DFT results

crystal, symmetry, theory, mismatch between the occupied Ni d states and those of Cu [eV]
niobium nickel antimonide Nb2Ni3Sb3, Imm2, r2SCAN, 0.13
Ni3As5Te, Pmn2_1, r2SCAN, 0.27